rev-vdW-DF2 gives the reaction Al(N(CH3)2)2Cl* → Al(N(CH3)2)2* + Cl* on Al/Cu-terminated θ-CuAl2(101) (remark: this method missed its lab check) a transition-state energy relative to the adsorbed reactant of 0.63 eV and an apparent activation energy relative to the gas-phase reactant of -1.83 eV.
rev-vdW-DF2 predicts that AlCpCl2(ads) → AlCl2(ads) + C5H5(ads) on Al/Rh-terminated RhAl (110) (remark: this method missed its lab check; an adsorbate's ring lies on the surface, and has nearly left its metal) has a transition-state energy relative to the adsorbed reactant of 0.32 eV.
rev-vdW-DF2 gives the reaction Al(N(CH3)2)2* → Al(N(CH3)2)* + N(CH3)2* on Al/Cu-terminated η2-CuAl(001) (axes b < c < a) (remark: this method missed its lab check; the barrier may be too low, as DFT didn't follow the whole path) a transition-state energy relative to the adsorbed reactant of 1.24 eV.
RPBE//rev-vdW-DF2 gives transfer of an H atom from adsorbed Mo((CH$_{3}$)$_{3}$CN)2(N(CH$_{3}$)$_{2}$)2 to the Mo(321) surface, giving Mo(CH$_{3}$C(CH$_{2}$)(CH$_{3}$)N)((CH$_{3}$)$_{3}$CN)(N(CH$_{3}$)$_{2}$)2* + H*, with 16.2 B atoms per nm² already adsorbed (1.67 nm² cell) (remark: an adsorbed state may be short-lived; the barrier may be far too high, as the path may not begin at the reactant's lowest pose) a transition-state energy relative to the adsorbed reactant of 1.22 eV.